Calculated properties

With r2SCAN, we obtain for a (001)-oriented tetragonal Cu4Ga2Sr surface in I4/mmm, tetragonal (slab: large) a meta-GGA (r2SCAN) adsorption energy for *F of -1.481 eV. With r2SCAN, we obtain for a (110)-oriented B2 zirconium cobalt surface in Pm-3m, cubic a meta-GGA (r2SCAN) adsorption energy for *F of -2.65 eV. With r2SCAN, we obtain for a (103)-oriented tetragonal AgHf2 surface in I4/mmm, tetragonal (slab: large) a meta-GGA (r2SCAN) adsorption energy for *F of -2.789 eV. With r2SCAN, we obtain for the (001) surface of Ti2ZnO in Cmcm (slab: large) a meta-GGA (r2SCAN) adsorption energy for *F of -2.458 eV.